First-principles data

α-Al2O3, vacancy–Ge defect pair (V_O–Ge_Al), charge +1, atom: Al with 5 O at 1.83 to 1.93 Å, 2.0 Å from the defect | r2SCAN | Bader charge of Al (ground state): 2.48 e | change in the Bader charge of Al (from the perfect crystal): -0.04 e